Calculated properties

[r²SCAN] GdNbO4 (I41/a): abs(CQ) for Nb = 61.6 MHz, highest zero-field quadrupole resonance frequency of the Nb nuclei = 10.3 MHz, oxygen electric field gradient (Vzz) = 1.54 ×10²¹ V/m², asymmetry parameter η of the O EFG tensor = 0.24, abs(CQ) for O = 0.951 MHz, highest zero-field quadrupole resonance frequency of the O nuclei = 0.282 MHz
[r²SCAN] Ta₂Cr₃Cu (No. 194): abs(CQ) for Cr = 7.18 MHz, highest zero-field quadrupole resonance frequency of the Cr nuclei = 3.73 MHz, copper electric field gradient (Vzz) = 0.46 ×10²¹ V/m², asymmetry parameter η of the Cu EFG tensor = 0.04, abs(CQ) for Cu = 2.43 MHz, highest zero-field quadrupole resonance frequency of the Cu nuclei = 1.22 MHz
[r²SCAN] MgMn₂AlGe₂ (No. 99): abs(CQ) for Mn = 5.61 MHz, highest zero-field quadrupole resonance frequency of the Mn nuclei = 1.60 MHz, aluminum electric field gradient (Vzz) = -2.17 ×10²¹ V/m², asymmetry parameter η of the Al EFG tensor = 0.00, abs(CQ) for Al = 7.68 MHz, highest zero-field quadrupole resonance frequency of the Al nuclei = 2.31 MHz
[r2SCAN+U] AlTaW₂O₈ (No. 13): abs(CQ) for Ta = 603 MHz, highest zero-field quadrupole resonance frequency of the Ta nuclei = 124 MHz, tungsten electric field gradient (Vzz) = 17.6 ×10²¹ V/m², asymmetry parameter η of the W EFG tensor = 0.78
[r2SCAN+rVV10] PbCdZnCl₆ (No. 163): abs(CQ) for Zn = 0.259 MHz, highest zero-field quadrupole resonance frequency of the Zn nuclei = 0.078 MHz, chlorine electric field gradient (Vzz) = -9.69 ×10²¹ V/m², asymmetry parameter η of the Cl EFG tensor = 0.33, abs(CQ) for Cl = 19.1 MHz, highest zero-field quadrupole resonance frequency of the Cl nuclei = 9.75 MHz
[r²SCAN] Ti4CuInC2 (P-6m2): abs(CQ) for In = 426 MHz, highest zero-field quadrupole resonance frequency of the In nuclei = 71.0 MHz, carbon electric field gradient (Vzz) = 0.20 ×10²¹ V/m², asymmetry parameter η of the C EFG tensor = 0.00
[r²SCAN] Ta₂NbFe₉ (No. 166): abs(CQ) for Nb = 57.4 MHz, highest zero-field quadrupole resonance frequency of the Nb nuclei = 9.57 MHz
[r²SCAN] BaBeSiO4 (Cm): abs(CQ) for Be = 0.047 MHz, highest zero-field quadrupole resonance frequency of the Be nuclei = 0.027 MHz, silicon electric field gradient (Vzz) = 0.32 ×10²¹ V/m², asymmetry parameter η of the Si EFG tensor = 0.77
[r²SCAN] CaRu₂Si₂ (No. 70): abs(CQ) for Ru = 123 MHz, highest zero-field quadrupole resonance frequency of the Ru nuclei = 37.0 MHz, silicon electric field gradient (Vzz) = 6.72 ×10²¹ V/m², asymmetry parameter η of the Si EFG tensor = 0.76
[r²SCAN] KZnGaF6 (Imma): abs(CQ) for Zn = 12.6 MHz, highest zero-field quadrupole resonance frequency of the Zn nuclei = 3.60 MHz, gallium electric field gradient (Vzz) = 4.24 ×10²¹ V/m², asymmetry parameter η of the Ga EFG tensor = 0.23, abs(CQ) for Ga = 17.5 MHz, highest zero-field quadrupole resonance frequency of the Ga nuclei = 8.83 MHz
[r2SCAN+rVV10] K₃Sc₃NpS₈ (No. 166): abs(CQ) for Sc = 2.28 MHz, highest zero-field quadrupole resonance frequency of the Sc nuclei = 0.461 MHz
[r²SCAN] ZrMn₂C₂ (No. 164): abs(CQ) for Mn = 24.1 MHz, highest zero-field quadrupole resonance frequency of the Mn nuclei = 7.23 MHz, carbon electric field gradient (Vzz) = 0.63 ×10²¹ V/m², asymmetry parameter η of the C EFG tensor = 0.00